Computed values

Q: What does PET-OMat-S (machine-learned potential) give for Co4CdInGe4 [C2/m]?
A: The elastic Debye temperature θ_D is 267.8 K.

Q: What does PBEsol give for V3WC4 [Amm2]?
A: The elastic Debye temperature θ_D is 430.1 K.